DFT results

At the r²SCAN level, CaAl2Se4 (space group Cccm) shows a high-frequency dielectric constant ε∞ (r2SCAN) of 5.38.
According to r²SCAN, TaNb3V4O20 (space group Pm) has a high-frequency dielectric constant ε∞ (r2SCAN) of 4.71.
According to r²SCAN, AlTe (aluminum monotelluride) (space group P63/mmc) has a high-frequency dielectric constant ε∞ (r2SCAN) of 7.05.
According to r²SCAN, Cu2BeSiTe4 (space group I-42m) has a high-frequency dielectric constant ε∞ (r2SCAN) of 10.71.